According to B3LYP-D4/C-PCM with 12 explicit outer waters, the [Hf(NH3)(OH)2(H2O)5]²⁺ complex in water (dodecahedral, singlet) has a mean bond length from Hf to ammonia of 2.373 Å, a mean bond length from Hf to hydroxide of 2.072 Å, a mean bond length from Hf to water of 2.304 Å, a number of hydrogen bonds donated to the outer waters of 11 and a number of hydrogen bonds accepted from the outer waters of 3.